Computed values

* ScIn2Hf4N7 (C2/m): LDA D(E) averaged from about 0.4 eV below to about 0.4 eV above E_F 0.170 states/eV per atom
* ordered In₀.₂₅Ga₀.₇₅P₀.₅Sb₀.₅ (P-4m2): HSE06 calculated width of the largest electronic gap close to E_F 0.779 eV, calculated ε(lowest unoccupied) − ε(highest occupied) 0.779 eV
* ScZrFeGe2 (C2/m): MS0 (remark: doubtful: it includes the strain energy of another functional's geometry) formation enthalpy -0.7 eV per atom
* Ca₂N₂Sr (P-3m1), (11-20) facet, 5.9 Å thick film: r2SCAN valence band maximum below the vacuum level 2.9 eV
* In₇Pd₃ (Im-3m), As_Pd, 1 of 12 replaced: PBEsol (remark: doubtful) D(E) averaged from about 0.4 eV below to about 0.4 eV above E_F 0.262 states/eV per atom
* MgNbOsGa (F-43m): PBEsol second-order elastic constant C44 115.2 GPa, polycrystalline Poisson's ratio ν (Hill average) 0.342, polycrystalline longitudinal elastic wave velocity v_l 5.111 km/s, shear sound speed (polycrystalline) 2.507 km/s, Θ_D (elastic) 338.2 K
* Pt2NiGe4 (R-3m): MACE-MPA-0 (machine-learned potential) lowest optical-branch frequency at the BZ center (negative for an imaginary mode) 50.12 cm^-1
* Ni₅Se₂Sn (I4/mmm), atomically thin sheet, 1 layer thick: HSE06 vacuum work function 5.1 eV
* As₂Ga₅InP₄ (Pm), V_Ga× (site 1 of 5), 24-site supercell, all Δμ = 0 relative to the elemental phases: vdW-DF-C09 (remark: doubtful: it includes the strain energy of another functional's geometry) defect formation enthalpy ΔH_f 3.5 eV
* NaO₃Os (Pnma), (001) facet, 10.6 Å thick film: r2SCAN surface energy σ 1.3 J/m2
* Cr2MnZnF8 (C2/m), (100) surface, 6.8 Å film: r²SCAN+rVV10 (remark: not the ground state) maximum spin magnetic moment on a single atom 4.297 μB
* CrNa₂O₄Sc (P2/m), V_O× (3-fold site), 32-atom simulation cell: HSE06 average outward displacement of the defect's nearest neighbors 0.024 Å, maximum change in position of a host atom 0.065 Å
* Pt5Ag6 (Cm), neutral Pt vacancy (next to 7 Ag and 5 Pt), 33-atom cell, Ag-rich: PBEsol defect formation enthalpy ΔH_f 1.5 eV
* FeSb₅Zr₁₀ (C2), Hf_Zr (6-fold site), 1 of 20 replaced: HSE06 (remark: doubtful: the cells may be in different spin or electronic states, so their differences needn't come from the stated change) spin polarisation near the Fermi level -4.05 %, total spin magnetic moment of the cell 4.911 μB
* O₈Rb (P4/mmm), V_Rb×, 36-atom cell, O-rich growth conditions: MACE-MPA-0 (machine-learned potential) (remark: doubtful: it includes the strain energy of another functional's geometry) defect formation enthalpy ΔH_f -1.9 eV
* SrAgSi (P63/mmc), Ga substituting for Si, 1 in 8: HSE06 D(E) averaged from about 0.4 eV below to about 0.4 eV above E_F 0.565 states/eV per atom